Computed values

At the HSE06 ΔSCF level, a Ge atom (bonded to 2 Ge at 2.46 Å and 1 Si at 2.46 Å; 2.1 Å from the defect's centre; 4.7 Å into the Si0.5Ge0.5 from the interface) at a Si vacancy (charge -2; 3.5 Å into the Si0.5Ge0.5 from the interface) in a stack of commensurately grown Si0.5Ge0.5 on the (001) surface of silicon (remark: atoms' shifts narrowly missed their lab check; one small model of the interface) shows a ΔEB(Ge 2p) with respect to the mean EB inside the Si0.5Ge0.5 without the defect of -0.95 eV.

According to HSE06 ΔSCF on r2SCAN geometries, P on Ge's site next to a vacancy of O in α-quartz GeO2 (space group P3121) (charge -1, atom: Ge with 3 O at 1.77 to 1.79 Å and 1 Ge at 2.48 Å, 1.4 Å from the defect) (remark: such values missed their lab check) has a Ge 2p core-level shift (CLS) referenced to the ideal bulk crystal of -0.76 eV.